Computed values

compound, theory, height of the iridium atom over the uppermost atoms of the pristine surface [Å], off-site relaxation distance of iridium [Å], shortest d(Ir–Si) [Å], shortest d(Ir–Nb) [Å], AIM atomic charge q_Ir [e], maximum host-atom displacement Δr_max [Å]
Ir substituting for one Nb atom at a depth of 1.2 Å in Si-terminated NbSi₂(10-12), rev-vdW-DF2, -1.44, 0.26, 2.45, 3.01, -1.25, 0.12